1. rhombohedral bismuth selenide (Bi3Se4) (space group R-3m): G₀W₀@r2SCAN G0W0 quasiparticle lifetime of electrons 2 eV above the Fermi level 4.1 fs, G0W0 electron inelastic mean free path at 2 eV 2.5 nm, G0W0 electron inelastic mean free path at 5 eV 2.0 nm, G0W0 hole lifetime at 2 eV 17.9 fs, G0W0 hole inelastic mean free path at 2 eV 5.8 nm